Relaxed structures from a DFT study of Se on N's site at the threading edge (a-type) dislocation in AlN (P63mc)

They can include metastable forms and reference structures, such as a clean host or a free molecule. Learned potentials proposed many of the starting structures, and made any amorphous part.

The defect in the dipole's cell (Al340N339Se, charge +1), relaxed in r2SCAN:
680
Lattice="26.4386 0 -0.0002 1.6211 26.9622 -0.0001 0 0 9.9566" pbc="T T T"
Al 18.058 19.435 0.007
Al 16.823 22.198 0.001
Al 23.737 19.139 0.072
Al 19.804 22.194 0.06
Al 22.241 15.77 0.157
Al 20.991 19.453 0.172
N 9.004 9.067 1.817
N 20 21.994 1.827
N 22.146 0.147 1.899
N 18.873 0.213 1.898
N 25.446 0.233 1.898
N 2.335 0.402 1.895
N 15.542 0.411 1.896
N 5.657 0.583 1.896
N 12.23 0.598 1.897
N 8.947 0.675 1.898
N 20.54 2.825 1.893
N 23.774 2.816 1.893
N 0.607 2.909 1.894
N 17.287 2.924 1.895
N 3.922 3.08 1.895
N 13.978 3.114 1.896
N 7.28 3.299 1.898
N 10.627 3.324 1.899
N 18.988 5.526 1.891
N 22.17 5.468 1.889
N 25.358 5.496 1.89
N 2.143 5.616 1.894
N 15.777 5.666 1.896
N 5.433 5.837 1.901
N 12.489 5.9 1.904
N 8.983 6.254 1.929
N 20.66 8.18 1.882
N 23.727 8.155 1.881
N 26.785 8.237 1.881
N 17.62 8.305 1.883
N 3.35 8.431 1.877
N 14.644 8.513 1.879
N 6.235 8.721 1.854
N 11.782 8.796 1.853
N 22.21 10.852 1.877
N 25.203 10.886 1.874
N 19.231 10.963 1.878
N 1.71 11.083 1.874
N 16.307 11.196 1.879
N 4.615 11.343 1.87
N 13.402 11.423 1.87
N 7.505 11.614 1.855
N 10.5 11.641 1.854
N 23.709 13.524 1.857
N 20.751 13.592 1.864
N 26.622 13.731 1.873
N 17.866 13.89 1.884
N 3.087 13.995 1.875
N 14.939 14.09 1.878
N 6.01 14.224 1.869
N 9.004 14.315 1.866
N 12.003 14.267 1.87
N 22.253 16.133 1.941
N 25.123 16.348 1.851
N 19.422 16.576 1.876
N 1.561 16.653 1.879
N 16.476 16.771 1.885
N 4.497 16.864 1.875
N 13.518 16.922 1.878
N 7.491 16.98 1.874
N 10.513 16.998 1.875
N 23.633 18.962 1.899
N 26.395 19.297 1.865
N 18.088 19.432 1.886
N 2.894 19.497 1.88
N 5.919 19.624 1.88
N 15.097 19.573 1.885
N 8.984 19.681 1.881
N 12.054 19.662 1.882
N 24.034 21.779 1.896
N 27.364 22.025 1.897
N 4.164 22.199 1.891
N 16.858 22.167 1.897
N 7.361 22.307 1.889
N 10.534 22.339 1.888
N 13.695 22.291 1.89
N 22.106 24.424 1.91
N 25.469 24.505 1.905
N 2.38 24.698 1.897
N 18.716 24.686 1.9
N 5.68 24.867 1.894
N 15.417 24.863 1.895
N 8.937 24.97 1.893
N 12.17 24.969 1.894
N 21.075 19.255 2.008
Al 18.898 2.027 2.473
Al 22.153 1.962 2.473
Al 25.427 2.036 2.474
Al 2.297 2.195 2.474
Al 15.594 2.21 2.474
Al 5.631 2.385 2.474
Al 12.268 2.405 2.474
Al 8.955 2.49 2.474
Al 20.566 4.624 2.475
Al 23.768 4.614 2.475
Al 0.556 4.702 2.476
Al 17.353 4.725 2.476
Al 3.827 4.867 2.479
Al 14.088 4.906 2.478
Al 7.172 5.085 2.501
Al 10.725 5.122 2.493
Al 19.1 7.321 2.48
Al 22.186 7.26 2.479
Al 25.283 7.288 2.479
Al 1.919 7.405 2.481
Al 16.051 7.459 2.482
Al 4.922 7.603 2.482
Al 13.077 7.663 2.482
Al 7.766 7.913 2.484
Al 10.277 7.966 2.493
Al 23.718 9.937 2.48
Al 20.69 9.965 2.481
Al 26.734 10.024 2.479
Al 17.698 10.099 2.481
Al 3.249 10.226 2.476
Al 14.771 10.314 2.476
Al 6.151 10.5 2.471
Al 11.876 10.565 2.472
Al 9.01 10.765 2.469
Al 22.214 12.621 2.482
Al 19.227 12.743 2.484
Al 25.222 12.656 2.479
Al 1.715 12.873 2.475
Al 16.331 12.999 2.477
Al 4.62 13.131 2.473
Al 13.415 13.208 2.475
Al 7.529 13.364 2.475
Al 10.492 13.389 2.475
Al 20.691 15.346 2.5
Al 23.776 15.262 2.497
Al 26.651 15.511 2.474
Al 17.873 15.696 2.48
Al 3.098 15.787 2.476
Al 14.947 15.881 2.479
Al 6.026 15.997 2.476
Al 11.995 16.039 2.477
Al 9.006 16.084 2.476
Al 22.259 17.886 2.48
Al 25.126 18.103 2.464
Al 1.496 18.446 2.482
Al 19.488 18.385 2.483
Al 4.446 18.647 2.477
Al 16.545 18.563 2.486
Al 13.548 18.705 2.478
Al 7.467 18.759 2.475
Al 10.513 18.777 2.476
Al 22.684 20.501 2.471
Al 25.839 21.029 2.463
Al 18.414 21.205 2.456
Al 2.614 21.266 2.47
Al 5.797 21.405 2.472
Al 12.098 21.448 2.474
Al 15.235 21.358 2.474
Al 8.956 21.465 2.473
Al 23.824 23.598 2.473
Al 20.347 23.709 2.455
Al 27.205 23.81 2.473
Al 4.075 23.984 2.472
Al 17.014 23.957 2.469
Al 7.331 24.096 2.472
Al 10.55 24.13 2.473
Al 13.764 24.082 2.473
Al 22.119 26.271 2.471
Al 25.434 26.321 2.473
Al 2.33 26.491 2.473
Al 18.786 26.48 2.471
Al 5.652 26.661 2.472
Al 15.467 26.662 2.472
Al 8.938 26.769 2.472
Al 12.192 26.771 2.472
N 7.732 7.833 4.339
N 10.306 7.863 4.341
N 9.013 10.736 4.326
N 23.776 15.246 4.344
N 25.112 18.082 4.321
N 18.897 2.046 4.384
N 22.153 1.98 4.384
N 25.428 2.059 4.383
N 2.298 2.224 4.384
N 15.594 2.235 4.384
N 5.637 2.413 4.388
N 12.267 2.428 4.389
N 8.957 2.511 4.389
N 20.568 4.637 4.379
N 23.768 4.629 4.378
N 0.553 4.721 4.379
N 17.358 4.738 4.38
N 3.823 4.89 4.383
N 14.095 4.925 4.385
N 7.195 5.122 4.391
N 10.72 5.147 4.392
N 19.106 7.321 4.371
N 22.187 7.265 4.371
N 25.278 7.292 4.37
N 1.907 7.401 4.367
N 16.068 7.448 4.369
N 4.893 7.581 4.36
N 13.112 7.635 4.361
N 23.718 9.937 4.366
N 20.688 9.962 4.367
N 26.739 10.015 4.364
N 17.693 10.085 4.368
N 3.256 10.208 4.363
N 14.769 10.293 4.366
N 6.157 10.473 4.353
N 11.875 10.535 4.352
N 22.211 12.623 4.365
N 25.231 12.647 4.361
N 19.214 12.729 4.368
N 1.73 12.855 4.363
N 16.321 12.978 4.369
N 4.635 13.111 4.361
N 13.405 13.187 4.362
N 7.54 13.344 4.35
N 10.488 13.37 4.35
N 20.681 15.327 4.353
N 26.657 15.495 4.361
N 17.872 15.676 4.377
N 3.108 15.767 4.364
N 14.942 15.864 4.37
N 6.034 15.983 4.361
N 11.991 16.025 4.363
N 9.008 16.073 4.36
N 22.253 17.844 4.39
N 1.482 18.426 4.37
N 19.499 18.356 4.359
N 4.439 18.638 4.37
N 16.559 18.551 4.381
N 13.553 18.698 4.373
N 7.465 18.756 4.369
N 10.514 18.774 4.369
N 22.627 20.56 4.358
N 25.789 21.023 4.399
N 18.414 21.198 4.377
N 2.591 21.272 4.387
N 5.788 21.413 4.38
N 15.247 21.358 4.381
N 8.955 21.472 4.377
N 12.104 21.452 4.378
N 23.815 23.608 4.402
N 20.344 23.762 4.377
N 27.194 23.826 4.39
N 4.07 24.004 4.385
N 17.022 23.971 4.388
N 7.331 24.114 4.382
N 10.553 24.144 4.382
N 13.769 24.095 4.384
N 22.118 26.286 4.392
N 25.434 26.342 4.389
N 2.33 26.518 4.386
N 18.785 26.512 4.383
N 5.655 26.688 4.385
N 15.468 26.683 4.386
N 8.941 26.791 4.385
N 12.193 26.79 4.385
Al 21.083 19.232 4.845
Al 5.425 5.846 4.939
Al 12.504 5.907 4.936
Al 8.993 6.311 4.859
Al 9.007 9.008 4.939
Al 22.25 16.073 4.872
Al 23.632 18.983 4.857
Al 18.871 0.247 4.962
Al 22.149 0.178 4.961
Al 25.452 0.266 4.962
Al 2.34 0.435 4.962
Al 15.535 0.447 4.962
Al 5.661 0.61 4.961
Al 12.226 0.622 4.96
Al 8.947 0.696 4.959
Al 20.54 2.847 4.961
Al 23.778 2.84 4.961
Al 0.61 2.937 4.96
Al 17.285 2.95 4.959
Al 3.924 3.109 4.958
Al 13.977 3.141 4.957
Al 7.282 3.329 4.952
Al 10.626 3.347 4.952
Al 18.992 5.537 4.96
Al 22.171 5.48 4.961
Al 25.357 5.509 4.96
Al 2.137 5.63 4.955
Al 15.787 5.676 4.954
Al 20.66 8.177 4.965
Al 23.727 8.154 4.965
Al 26.786 8.232 4.964
Al 17.621 8.295 4.964
Al 3.347 8.417 4.963
Al 14.65 8.493 4.963
Al 6.24 8.688 4.953
Al 11.777 8.755 4.954
Al 22.209 10.843 4.969
Al 19.219 10.945 4.969
Al 25.214 10.873 4.967
Al 1.726 11.064 4.964
Al 16.294 11.171 4.965
Al 4.632 11.319 4.96
Al 13.389 11.396 4.962
Al 7.521 11.583 4.958
Al 10.491 11.611 4.959
Al 23.723 13.502 4.981
Al 20.731 13.569 4.983
Al 26.645 13.71 4.966
Al 17.842 13.862 4.968
Al 3.11 13.97 4.963
Al 14.921 14.065 4.966
Al 6.029 14.202 4.963
Al 11.99 14.245 4.964
Al 9.007 14.298 4.961
Al 25.138 16.333 4.98
Al 19.403 16.548 4.986
Al 1.578 16.625 4.966
Al 16.464 16.746 4.973
Al 4.509 16.845 4.967
Al 13.508 16.904 4.969
Al 7.496 16.968 4.965
Al 10.51 16.986 4.966
Al 26.367 19.26 4.984
Al 18.113 19.403 4.99
Al 2.882 19.483 4.973
Al 5.915 19.62 4.969
Al 15.1 19.562 4.975
Al 8.983 19.679 4.967
Al 12.053 19.658 4.969
Al 24.018 21.794 4.977
Al 27.355 22.037 4.97
Al 4.161 22.213 4.968
Al 16.846 22.181 4.972
Al 7.361 22.319 4.966
Al 10.534 22.348 4.966
Al 13.694 22.299 4.968
Al 22.108 24.464 4.967
Al 25.476 24.538 4.966
Al 2.384 24.727 4.966
Al 18.695 24.74 4.968
Al 5.684 24.892 4.965
Al 15.412 24.887 4.966
Al 8.939 24.989 4.963
Al 12.168 24.987 4.964
Al 19.856 22.138 5.103
N 22.254 16.09 6.714
N 23.658 18.994 6.713
N 21.056 19.304 6.723
N 6.235 8.721 6.833
N 11.782 8.796 6.83
N 9.004 9.067 6.796
N 25.204 10.886 6.85
N 4.615 11.343 6.848
N 13.402 11.423 6.848
N 7.505 11.614 6.833
N 10.5 11.641 6.832
N 6.01 14.224 6.847
N 9.004 14.316 6.844
N 12.003 14.267 6.848
Al 22.233 17.889 6.837
N 22.146 0.15 6.877
N 18.873 0.217 6.877
N 25.445 0.233 6.875
N 2.334 0.401 6.874
N 15.539 0.417 6.873
N 5.657 0.583 6.874
N 12.229 0.599 6.875
N 8.946 0.675 6.876
N 20.54 2.826 6.871
N 23.775 2.816 6.871
N 0.607 2.909 6.872
N 17.286 2.925 6.873
N 3.922 3.08 6.873
N 13.977 3.116 6.874
N 7.279 3.299 6.876
N 10.627 3.324 6.877
N 18.988 5.527 6.869
N 22.17 5.469 6.867
N 25.358 5.496 6.868
N 2.144 5.616 6.872
N 15.777 5.667 6.874
N 5.432 5.837 6.88
N 12.489 5.901 6.882
N 8.983 6.254 6.907
N 20.66 8.18 6.86
N 23.727 8.155 6.859
N 26.786 8.237 6.858
N 17.62 8.305 6.86
N 3.35 8.431 6.856
N 14.644 8.514 6.857
N 22.21 10.851 6.853
N 19.231 10.963 6.854
N 1.71 11.084 6.854
N 16.308 11.198 6.86
N 23.712 13.524 6.851
N 20.748 13.593 6.856
N 26.623 13.735 6.851
N 17.865 13.897 6.865
N 3.088 13.994 6.852
N 14.938 14.091 6.855
N 25.11 16.362 6.861
N 1.558 16.648 6.854
N 19.445 16.602 6.895
N 16.483 16.769 6.861
N 4.495 16.863 6.854
N 13.521 16.921 6.857
N 7.491 16.98 6.852
N 10.514 16.997 6.853
N 26.385 19.292 6.866
N 18.103 19.434 6.869
N 2.89 19.495 6.858
N 5.917 19.624 6.858
N 15.102 19.573 6.864
N 8.985 19.68 6.859
N 12.055 19.662 6.86
N 24.013 21.773 6.895
N 19.985 22.029 6.882
N 27.357 22.022 6.878
N 4.161 22.197 6.871
N 16.85 22.171 6.867
N 7.361 22.307 6.867
N 10.534 22.339 6.866
N 13.693 22.291 6.868
N 22.101 24.433 6.887
N 25.467 24.503 6.882
N 2.379 24.696 6.876
N 18.708 24.703 6.873
N 5.68 24.867 6.872
N 15.416 24.865 6.874
N 8.937 24.97 6.872
N 12.169 24.969 6.872
Al 6.152 10.499 7.449
Al 9.01 10.765 7.447
Al 23.724 15.279 7.447
Al 22.646 20.448 7.404
Al 25.821 21.028 7.435
Al 18.398 21.215 7.436
Al 2.608 21.264 7.447
Al 5.796 21.404 7.45
Al 15.234 21.359 7.449
Al 23.814 23.6 7.441
Al 20.334 23.744 7.442
Al 27.201 23.809 7.449
Al 17.013 23.961 7.442
Al 22.12 26.277 7.448
Al 25.434 26.321 7.448
Al 18.78 26.49 7.446
Al 15.466 26.664 7.449
Al 18.898 2.03 7.451
Al 22.153 1.964 7.451
Al 25.427 2.036 7.451
Al 2.297 2.195 7.452
Al 15.592 2.213 7.451
Al 5.631 2.385 7.453
Al 12.268 2.406 7.452
Al 8.955 2.49 7.452
Al 20.566 4.625 7.453
Al 23.769 4.615 7.453
Al 0.556 4.702 7.454
Al 17.353 4.726 7.454
Al 3.827 4.867 7.457
Al 14.087 4.908 7.456
Al 7.171 5.084 7.48
Al 10.725 5.122 7.471
Al 19.099 7.321 7.457
Al 22.186 7.261 7.456
Al 25.283 7.288 7.456
Al 1.919 7.405 7.459
Al 16.051 7.46 7.459
Al 4.922 7.603 7.461
Al 13.077 7.664 7.46
Al 7.766 7.913 7.462
Al 10.278 7.966 7.471
Al 23.718 9.938 7.455
Al 20.689 9.965 7.457
Al 26.734 10.024 7.455
Al 17.698 10.099 7.457
Al 3.25 10.227 7.454
Al 14.771 10.315 7.455
Al 11.876 10.566 7.451
Al 22.213 12.619 7.455
Al 19.224 12.744 7.455
Al 25.225 12.656 7.451
Al 1.715 12.875 7.453
Al 16.331 13.003 7.457
Al 4.62 13.131 7.451
Al 13.415 13.208 7.453
Al 7.529 13.364 7.453
Al 10.492 13.389 7.453
Al 20.745 15.36 7.457
Al 26.641 15.516 7.457
Al 17.889 15.707 7.464
Al 3.094 15.785 7.453
Al 14.953 15.882 7.456
Al 6.025 15.997 7.454
Al 11.997 16.039 7.455
Al 9.007 16.084 7.454
Al 25.07 18.134 7.456
Al 1.49 18.44 7.453
Al 19.557 18.455 7.47
Al 4.443 18.647 7.454
Al 16.557 18.562 7.457
Al 13.551 18.705 7.455
Al 7.466 18.759 7.453
Al 10.514 18.777 7.453
Al 12.098 21.448 7.451
Al 8.956 21.464 7.451
Al 4.073 23.983 7.45
Al 7.331 24.096 7.451
Al 10.55 24.13 7.451
Al 13.763 24.082 7.45
Al 2.33 26.49 7.451
Al 5.652 26.661 7.451
Al 8.938 26.769 7.45
Al 12.191 26.771 7.45
Se 22.182 17.757 9.156
N 19.104 7.318 9.349
N 22.187 7.263 9.349
N 25.28 7.289 9.348
N 1.909 7.398 9.345
N 16.065 7.446 9.346
N 4.894 7.581 9.339
N 13.112 7.635 9.34
N 7.732 7.832 9.318
N 10.306 7.863 9.32
N 23.721 9.929 9.344
N 20.684 9.954 9.345
N 26.746 10.006 9.341
N 17.685 10.074 9.344
N 3.257 10.209 9.341
N 14.767 10.294 9.344
N 6.158 10.473 9.331
N 11.874 10.535 9.33
N 9.013 10.736 9.305
N 22.21 12.597 9.343
N 25.256 12.62 9.333
N 19.183 12.696 9.338
N 1.732 12.857 9.341
N 16.318 12.983 9.348
N 4.637 13.11 9.339
N 13.404 13.187 9.341
N 7.54 13.344 9.328
N 10.487 13.37 9.329
N 23.765 15.192 9.334
N 20.68 15.255 9.349
N 26.647 15.501 9.339
N 3.106 15.765 9.343
N 14.945 15.864 9.348
N 6.034 15.982 9.339
N 11.991 16.025 9.341
N 9.008 16.073 9.338
N 25.104 18.132 9.336
N 1.504 18.418 9.341
N 4.445 18.638 9.347
N 13.546 18.697 9.35
N 7.466 18.756 9.347
N 10.512 18.773 9.347
N 22.154 1.984 9.362
N 18.896 2.051 9.362
N 25.429 2.062 9.361
N 2.299 2.224 9.362
N 15.591 2.24 9.362
N 5.637 2.412 9.366
N 12.266 2.43 9.367
N 8.957 2.512 9.367
N 20.568 4.637 9.357
N 23.768 4.629 9.356
N 0.554 4.721 9.357
N 17.357 4.739 9.359
N 3.824 4.889 9.361
N 14.093 4.926 9.363
N 7.195 5.122 9.369
N 10.719 5.147 9.37
N 17.883 15.691 9.354
N 16.539 18.55 9.353
N 19.503 18.47 9.386
N 22.618 20.598 9.386
N 25.774 21.028 9.381
N 18.367 21.222 9.351
N 2.587 21.27 9.366
N 5.788 21.413 9.358
N 15.237 21.362 9.36
N 8.954 21.472 9.356
N 12.1 21.453 9.356
N 23.815 23.647 9.372
N 20.332 23.819 9.357
N 27.193 23.83 9.368
N 4.069 24.005 9.363
N 17.017 23.983 9.366
N 7.331 24.114 9.36
N 10.552 24.145 9.36
N 13.767 24.097 9.362
N 22.118 26.3 9.37
N 25.437 26.352 9.366
N 2.33 26.519 9.364
N 18.778 26.529 9.361
N 5.655 26.688 9.364
N 15.465 26.689 9.364
N 8.941 26.791 9.363
N 12.192 26.791 9.363
Al 8.993 6.311 9.838
Al 22.15 0.183 9.939
Al 18.87 0.254 9.939
Al 25.454 0.27 9.94
Al 2.34 0.435 9.941
Al 15.531 0.454 9.941
Al 5.661 0.61 9.939
Al 12.224 0.625 9.939
Al 8.946 0.697 9.938
Al 20.54 2.848 9.939
Al 23.778 2.841 9.939
Al 0.611 2.938 9.938
Al 17.284 2.951 9.937
Al 3.924 3.109 9.936
Al 13.975 3.143 9.936
Al 7.281 3.329 9.93
Al 10.626 3.348 9.93
Al 18.991 5.535 9.938
Al 22.172 5.479 9.939
Al 25.358 5.508 9.938
Al 2.139 5.629 9.934
Al 15.785 5.675 9.932
Al 5.425 5.846 9.917
Al 12.504 5.908 9.914
Al 23.728 8.148 9.943
Al 20.658 8.171 9.944
Al 26.789 8.227 9.942
Al 17.618 8.289 9.943
Al 3.348 8.416 9.941
Al 14.649 8.494 9.941
Al 6.241 8.688 9.931
Al 11.776 8.755 9.932
Al 9.007 9.008 9.917
Al 22.208 10.822 9.95
Al 19.208 10.924 9.948
Al 25.223 10.855 9.946
Al 1.727 11.064 9.941
Al 16.293 11.173 9.941
Al 4.633 11.319 9.939
Al 13.389 11.397 9.941
Al 7.521 11.583 9.936
Al 10.491 11.611 9.937
Al 23.748 13.441 9.942
Al 20.699 13.496 9.946
Al 26.646 13.712 9.942
Al 17.843 13.867 9.942
Al 3.112 13.969 9.942
Al 14.919 14.066 9.945
Al 6.029 14.201 9.941
Al 11.989 14.245 9.942
Al 9.006 14.298 9.94
Al 25.116 16.341 9.936
Al 1.576 16.622 9.945
Al 19.427 16.568 9.938
Al 4.509 16.845 9.944
Al 13.508 16.904 9.946
Al 7.496 16.968 9.943
Al 10.509 16.986 9.944
Al 26.415 19.27 9.942
Al 5.918 19.62 9.947
Al 8.982 19.679 9.945
Al 12.049 19.658 9.947
Al 24.018 21.859 9.937
Al 27.355 22.044 9.95
Al 4.16 22.214 9.946
Al 7.36 22.319 9.944
Al 10.532 22.348 9.944
Al 13.688 22.301 9.947
Al 22.105 24.484 9.946
Al 25.48 24.554 9.944
Al 2.384 24.73 9.944
Al 5.683 24.893 9.943
Al 15.407 24.894 9.944
Al 8.938 24.989 9.942
Al 12.167 24.988 9.942
Al 16.466 16.749 9.951
Al 2.894 19.483 9.951
Al 15.086 19.563 9.951
Al 18.685 24.765 9.951
